formula  system  method  remark  d_min(In–S) for In with CN = 6 [Å]  distance from 6-coordinate In to its farthest S neighbor [Å]  Cu-S distance (Cu with 3 neighbors) [Å]
single CuInP₂S₆-type layer of CuInP₂S₆  P_up state at a biaxial strain of +2%, relaxed from a polar geometry  r²SCAN+rVV10  not checked against measurements  2.60  2.77  2.24